{"formula": "orthorhombic TiW4", "sg": "Fmmm", "case": "(010) surface, 9.0 Å thick layer", "xc": "PET-MAD-S 1.6 (machine-learned potential)", "surface energy [J m⁻²]": 3.24}
{"formula": "antifluorite Li2S", "case": "Cl-on-S substitution (Cl_S), 12.5% Cl doping", "xc": "WC", "remark": "doubtful", "total spin magnetic moment of the cell [Bohr magnetons]": 0.248, "highest spin magnetic moment among all atomic sites [Bohr magnetons]": 0.004}